DFT results

At the CHGNet 0.3.0 (machine-learned potential) level, cubic NbFeCaSrO6 (F-43m) (remark: not the ground state) shows an average volume per atom of 12.8 Å3/atom.

At the PBE+D3(BJ) level, monoclinic HfSSe (P2$_{1}$/m, #11) (-0.8% uniaxial deformation along [001]) shows an energy relative to the unstrained structure of 0.608 meV atom⁻¹ and an applied uniaxial stress (σ > 0 for tension) of -0.996 GPa.

According to GGA-PBE, tetragonal ordered Zr$_{0.5}$Ti$_{0.5}$O$_{2}$ (I$\bar{4}$m2, #119) ((001) in-plane biaxial strain of +4.5%) has a lattice parameter a of 4.096 angstrom, a unit cell dimension c of 9.753 angstrom, a density of 4.123 g cm⁻³, an average nearest-neighbor distance of 2.017 angstrom, a minimum first-shell coordination distance d$_{min}$ of Ti of 1.951 angstrom and a first-shell Ti bond distance (max.) of 2.071 angstrom. Experiment gives unstrained Zr0.5Ti0.5O2 (orthorhombic, Pbcn) a density of 5.06 g/cm³.

At the GGA-PBEsol level, rhombohedral SrAl$_{2}$SnO$_{6}$ (R32, #155) shows an E$_{form}$ of -2.57 eV/atom.